Computed values

Within r²SCAN + T-matrix and Boltzmann transport, a hydrogen interstitial (Hᵢ) in c-Si (defects of charge +1 at 1 × 10²⁰ cm⁻³, no scattering by free electrons or holes) (remark: this method missed its lab check on dopants that give free carriers; rough, as an atom is too loosely held to be harmonic) is found to have a ⟨τph-def⁻¹⟩ at 1 THz of 0.0072 ns⁻¹, a ⟨τph-def⁻¹⟩ at 1.5 THz of 0.042 ns⁻¹, a ⟨τph-def⁻¹⟩ at 2 THz of 0.24 ns⁻¹, a ⟨τph-def⁻¹⟩ at 3 THz of 130 ns⁻¹, a ⟨τph-def⁻¹⟩ at 4 THz of 74 ns⁻¹ and a ⟨τph-def⁻¹⟩ at 6 THz of 23 ns⁻¹.
Within r²SCAN+rVV10, the reaction MoO2Cl2 → MoOCl2* + O* (dissociative adsorption) on adsorbate-free Al(111) (1.10 nm² simulation cell) (remark: not checked against measurements) is found to have a reaction energy at the most stable site found, from separated reactants to product of -3.88 eV.
the reaction MoO2Cl2(g) + 3 SiH4(g) → Mo(s) + SiCl2(g) + 2 SiO(g) + 6 H2(g) was studied in ωB97M-V with measured sublimation enthalpies (remark: this method missed its lab check), where its 298 K reaction enthalpy equals 1.19 eV.
Within r²SCAN with HSE06 band edges, a cobalt interstitial (Coᵢ) in FeSi-type RuSi (Δμi = 0 for all elements, relative to the elemental phases) (remark: an unsure finite-size correction; a lower state may be missing; not checked against measurements) is found to have a formation energy (EF = Eg/2) of 3.17 eV and a favored charge state for the Fermi level at the gap center of 1 e.
An O atom (bonded to 2 In and 1 Zn; to 3 In and 1 Zn without the defect; 3.35 Å from the defect) at interstitial H (charge -1; as a hydroxyl; nearest metals Zn at 2.3 Å, Zn at 2.5 Å, In at 2.6 Å, In at 2.6 Å and In at 2.9 Å) in amorphous mixed oxide of indium, gallium and zinc in the atomic proportions 3:1:2 was studied in DFT-r2SCAN (remark: such values missed their lab check; a learned potential made the glass; it may ionize in a larger cell; metals trap two of the electrons, and in HSE06 such forms are almost never as stable as charge +1), where its C_Q(¹⁷O) equals 4.08 MHz and its quadrupole asymmetry parameter η equals 0.44.
the reaction Ru(MeCp)2(g) + 5/2 (CH3)3CNH2(g) → Ru(s) + 39/4 C2H4(g) + 5/2 HCN(g) was studied in rev-vdW-DF2 (remark: this method missed its lab check, putting depositions too far uphill), where its reaction energy from total electronic energies equals 11.61 eV, its free energy change of the reaction at 200 °C, 1 bar of each gas equals 3.71 eV, its free energy change of the reaction at 300 °C, 1 bar of each gas equals 2.26 eV and its free energy change of the reaction at 400 °C, 1 bar of each gas equals 0.82 eV.
α-Al₂O₃(0001) following HF adsorption on the bare surface to θ = 7.3 nm⁻² (in-plane supercell area: 1.37 nm2) was studied in r²SCAN+rVV10 (remark: a rebuilt layer, which a real surface needn't reach; from a provisional projection), where its arithmetic mean of the F-Al ICOHP over added F atoms bonded to 1 Al equals -7.21 eV and its mean F-Al bond order (ICOBI) for added F bonded to 1 Al equals 0.57.
Within r²SCAN ΔSCF on r²SCAN+rVV10 geometries, a surface Si atom (bonded to Co and Si, and to 2 O of the adsorbate; 0.4 Å above the adsorbate-free surface's top heavy atom) beside reacted O3 (split into 2 × O (on Si) and O (on Co and Si)) on clean Si-Co-Si trilayer-terminated CoSi₂(111) (adsorbate coverage of 0.91 per nm²) (remark: its lab check passed, but had no case like this; other products may be lower) is found to have a Si 2p3/2 core-level binding energy relative to EF (calibrated against one experimental peak) of 100.46 eV, a silicon 2p3/2 core-electron binding energy shift (ΔCEBE) from the same level in the substrate of 1.07 eV, a ΔBE_initial(Si 2p3/2) vs. substrate peak of 0.83 eV and a screening component of the substrate-referenced silicon 2p3/2 binding-energy shift of 0.24 eV.
An O atom (bonded to 4 In; 3.92 Å from the defect) at interstitial H (charge -1; as H on metal; nearest metals In at 1.8 Å, In at 1.8 Å, In at 3.2 Å, In at 3.3 Å and In at 3.5 Å) in amorphous In-Ga-Zn oxide (In:Ga:Zn = 10:1:1) was studied in DFT-r2SCAN (remark: not checked against measurements; a learned potential made the glass; usually not the lowest form at this charge; includes a lasting rearrangement of the glass; without the cell's charged background, about 0.2 eV higher per unit of positive charge; with the core hole its sign may differ), where its O 1s XPS binding energy shift (initial-state approximation) referenced to the mean of all O sites in the defect-free film equals 0.53 eV and its ΔEB(O 1s, initial state) with respect to the same site in the defect-free cell equals 0.09 eV.
Within DFT-PBEsol, anatase-type TiO₂ with Ti-site co-doping by 4 Ga and 4 Sb per 8 formula units (minimum-energy configuration among those examined, no residual stress, sp. gr. P2/c, anatase parent-cell axes (a ≤ b), monodomain at constant strain and 0 K) (remark: the same calculation in r2SCAN+rVV10 missed its lab check) is found to have a mean static dielectric constant ε0 of 11.1, a static εr (E ∥ a) of 12.2, a static dielectric constant along b of 12.2 and a static permittivity εc of 8.77.
A hydrogen substitutional on oxygen (H_O) in monoclinic HfO₂ (threefold-coordinated O site, -1 charge state, off-center H, free-carrier scattering neglected, directionally averaged) was studied in r²SCAN + T-matrix and Boltzmann transport (remark: this method missed its lab check on dopants that give free carriers; the defect's scattering is probably a little low; the change in the bonds probably reaches beyond the atoms calculated; the host's anharmonic force constants fit less well than usual), where its phonon thermal conductivity at 300 K and a defect density of 1 × 10¹⁷ cm⁻³ equals 13.0 W/(m·K), its lattice component of the thermal conductivity at 300 K with 1 × 10¹⁸ defects per cm³ equals 13.0 W/(m·K), its κL at 300 K with 1 × 10¹⁹ defects/cm³ equals 12.5 W/(m·K), its phononic thermal conductivity at 300 K with 1 × 10²⁰ defects per cubic centimeter equals 9.97 W/(m·K) and its κ_lat(300 K) at a defect concentration of 1×10²¹ cm⁻³ equals 5.24 W/(m·K).
Within scalar-relativistic r²SCAN, an isolated pair of neutral P and Pd atoms (lowest electronic state found, spin-unrestricted) is found to have a mean-square total spin ⟨S²⟩ at a distance of 2 Å of 3.76.
Within r²SCAN+rVV10, the reaction N-H* + HfCp(NMe2)3 → N-Hf(C5H5)(NMe2)2* + HNMe2 (HfCp(NMe2)3 = (cyclopentadienyl)tris(dimethylamido)hafnium) at a full inhibitor layer of benzotriazole (bound by benzotriazole + NH2* → C6H4N3* + NH3; 3.4 per nm²), less one molecule per cell, on amorphous Si₃N₄, surface groups: 4.3 NH₂/nm² + 4.3 NH/nm² (1.16 nm² periodic slab model) (remark: not checked against measurements; its edge-sharing tetrahedra may be unusually reactive; one patch of a glass that a learned potential made; the slab has a lower form) is found to have a TS energy relative to separated reactants of 0.64 eV, an activation barrier from the adsorbed state of 1.63 eV, an increase in TS energy caused by the inhibitor, relative to the uninhibited surface, each at its best site of 1.12 eV, an adsorbed-product state energy with respect to the isolated reactants of 0.46 eV and an overall reaction energy, separated reactants to separated products of 0.33 eV.
IrSi in Pnma (Ir-rich by 0.2 at.%) was studied in RPBE + dilute-defect thermodynamics (remark: the same calculation in r2SCAN missed its lab check on diffusion in compounds; the perfect crystal would probably distort at 0 K; the crystal distorts easily, so it may depend on the cell; may not be converged with the cell's size), where its Q_eff (Si interstitial, ∥ c, 300 °C), formation plus migration equals 4.28 eV.
A surface Ni atom (bonded to 6 Al and 3 Ni, and to N of the adsorbate; 0.2 Å below the adsorbate-free surface's top heavy atom; one of 2 alike) beside reacted NF3 (split into N (on Al and Ni) and 3 × F (on Al)) on clean NiAl(110) slab (adsorbate coverage of 1.08 per nm²) was studied in r²SCAN on r²SCAN+rVV10 geometries (remark: other products may be lower), where its Q_Bader of Ni (ground state) equals -1.03 e and its Q_Bader of Ni (final state, incl. core-hole charge) equals -0.51 e.
Within PW6B95-D3(BJ)//ωB97X-D3(BJ), the gas-phase abstraction Hf(CH3O)4 + H → Hf(CH3O)3(HCHO) + H2 (remark: the same calculation in ωB97M-V missed its lab check on transition metals' reaction enthalpies) is found to have an enthalpy of reaction at 298 K of -43.4 kJ mol⁻¹.
Within r²SCAN+rVV10//rev-vdW-DF2, [Al(CH₃CH(CH₂)CH₃)3Cl] adsorbed on the Al₃Sc(111) slab with both Al and Sc in its terminating layer (remark: the same calculation in rev-vdW-DF2 missed its lab check) is found to have an E_f (vs. Al(s), CH₄(g), HCl(g), H₂(g)) of 5.83 eV.
gaseous ZnI⁻ (singlet, anion of: zinc monoiodide) was studied in ωB97X-D3(BJ), where its Zn–I distance equals 2.907 Å.
A Ga atom (bonded to 4 O; 3.52 Å from the defect) at an O vacancy holding two H (charge +2; as one H on metal and a hydroxyl; the missing O was bonded to 1 In and 3 Zn; nearest metals Zn at 1.9 Å, Zn at 2.0 Å, Zn at 2.4 Å, In at 2.6 Å and Ga at 3.1 Å) in amorphous In-Ga-Zn oxide (In:Ga:Zn = 1:1:4) was studied in HSE06 on r²SCAN geometries (remark: such values missed their lab check; a learned potential made the glass), where its quadrupole interaction constant C_Q of the ⁷¹Ga nucleus equals 16.2 MHz.
gaseous W(HCOO)Cl4 was studied in ωB97X-D3(BJ), where its permanent electric dipole moment (μ) equals 1.97 D.
Within HSE06 on r²SCAN geometries, a Ga atom (bonded to 4 O at 1.86 to 1.97 Å) in amorphous In-Ga-O with In:Ga = 3:1 (defect-free, melt-quenched sample 2) (remark: such values missed their lab check; a learned potential made the glass; the sign means little, as η is near 1) is found to have a quadrupole interaction constant C_Q of the ⁷¹Ga nucleus of 30.9 MHz.
Within DFT-HSE06, a vacancy–hydrogen defect pair (V_Al–Hᵢ) in w-AlN (charge +1, spin 3/2, about Cs symmetry, nucleus: Al with 4 N at 1.87 to 1.89 Å, 1.89 Å from the atom with the most spin) (remark: a state with opposed spins is lower; the ground state is unsure) is found to have a ²⁷Al nuclear quadrupole coupling constant (NQCC) of 4.31 MHz, a η of 0.10, a site spin magnetisation (Voronoi-cell integration) of -0.001 electrons, a l = 0 projected spin population in the atom's PAW sphere of -0.003 electrons, a PAW-sphere p spin population of the atom of -0.006 electrons and a d-projected spin magnetization within the atom's PAW sphere of 0.004 electrons.
Within RPBE on rescaled rev-vdW-DF2 geometries, In in place of one Si atom 4.4 Å below the Si-terminated tetragonal MoSi2(112) surface (remark: the same calculation in rev-vdW-DF2 missed its lab check on pure metals) is found to have a ΔE_sub (In from InH₃(g) − 3/2 H₂(g), Si to Si(s)) of 0.63 eV.
Within r²SCAN + Boltzmann transport with a constant relaxation time, BaCu₈As₄ in I4/m (r²SCAN geometry) (remark: this method missed its lab check on Hall coefficients for a constant mean free path; so anisotropic that a polycrystal's value can lie far from the mean) is found to have a low-field ordinary Hall constant at 295 K for a field applied along the a direction (positive if hole-like) of 4.84 ×10⁻¹⁰ m³/C, a low-field ordinary Hall coeff. (295 K, B ∥ c, n-type negative) of 10.9 ×10⁻¹⁰ m³/C and an ordinary Hall coefficient R0 in the weak-field limit at 295 K, averaged over directions (negative for electron-like carriers) of 6.85 ×10⁻¹⁰ m³/C.